Simulation summary

CeMoN2 (Pnma), (112) surface by DFT-r2SCAN => vacuum work function 3.21 eV
Sb₂S (Pmmn) by optB86b-vdW => average volume per atom 31.5 A^3/atom
molybdenum dinitride (P-6m2), interstitial Al (Alᵢ) by DFT-r2SCAN (remark: may include the filling of a band, with the framework broken) => Eb of one added Al atom -3.76 eV
V7Ga (F4132) by DFT-r2SCAN => average volume per atom 13.4 A^3/atom